At the DFT (r2SCAN) level, an additional C atom in a-Ti35Si22N43 (in one cell, at the highest saddle of the easiest endless path, with nearby atoms Si 1.79, Si 1.94, Ti 1.94 Å away) (remark: a learned potential made the glass) shows a lowest (imaginary) vibrational frequency of C in the frozen host, of three modes of 79 cm⁻¹, a frozen-host C vibrational frequency ν_2 (second of three in ascending order) of 492 cm⁻¹ and a highest of the three normal-mode frequencies of carbon in a rigid host of 905 cm⁻¹.